Simulation summary

HSE06 on r2SCAN geometries run on amorphous indium-gallium oxide (1:5 In:Ga), Ga atom (bonded to 4 O; 2.79 Å from the defect) at interstitial H (charge +1; as a hydroxyl; nearest metals Ga at 2.2 Å, Ga at 2.5 Å, In at 2.6 Å, Ga at 2.8 Å and Ga at 3.0 Å) (remark: such values missed their lab check; a learned potential made the glass; the sign means little, as η is near 1) finished: nuclear quadrupole coupling constant C_Q of ⁷¹Ga = 13.3 MHz
r2SCAN meta-GGA run on amorphous gallium-zinc oxide (5:1 Ga:Zn), Ga atom (bonded to 4 O; 3.10 Å from the defect) at interstitial H (charge +1; as a hydroxyl; nearest metals Ga at 2.3 Å, Ga at 2.8 Å, Ga at 2.9 Å, Zn at 2.9 Å and Ga at 3.1 Å) (remark: such values missed their lab check; a learned potential made the glass; the sign means little, as η is near 1) finished: nuclear quadrupole coupling constant C_Q of ⁷¹Ga = 15.9 MHz, quadrupolar asymmetry parameter ηQ = 0.99